Simulation summary

1. AgCu$_3$ (P4/mmm, tetragonal), (110) facet, film thickness 3.8 Å: HSE12 (remark: doubtful) DOS within ~0.2 eV of E$_F$ 0.190 states/eV per atom